CaCoNiGe2 (I-4m2), (100) surface, 4.0 Å film | DFT (PBEsol) | density of states within about 0.2 eV of the Fermi level 0.679 states/eV per atom | largest spin moment on one atom 0.000 μB
hexagonal intermetallic BaIrGa2 (P63/mmc), (10-10) slab, 7.4 Å slab | r2SCAN+D3(BJ)-ATM+SOC | density of states within about 0.2 eV of the Fermi level 0.857 states/eV per atom
LaFeCoB2 (I-4m2) | DFT (PBEsol) | density of states within about 0.2 eV of the Fermi level 0.435 states/eV per atom | shear modulus (Hill average) 78.13 GPa | Young's modulus (Hill average) 198.2 GPa | elastic constant C11 311.1 GPa | elastic constant C12 81.71 GPa | elastic constant C13 81.47 GPa
orthorhombic intermetallic V2Pd3 (Cmcm), (1 1 0) slab, 8.9 Å slab | r2SCAN+rVV10 | density of states within about 0.2 eV of the Fermi level 1.094 states/eV per atom
ZrNi2Ga, (110) film, about 8 Å thick, with Al for the outermost Ga | MVS | density of states within about 0.2 eV of the Fermi level 0.546 states/eV per atom
tetragonal intermetallic V3Cr2 (I4/mmm), (0 0 1) slab, 21.8 Å slab | BEEF-vdW | density of states within about 0.2 eV of the Fermi level 1.145 states/eV per atom
Y3AsS2 (P-3m1), (10-10) surface, 6.8 Å film | vdW-DF2 | density of states within about 0.2 eV of the Fermi level 0.540 states/eV per atom
monoclinic iridium platinum sulfide IrPt2S6 (C2/m) | r2SCAN+D3(BJ) | density of states within about 0.2 eV of the Fermi level 0.412 states/eV per atom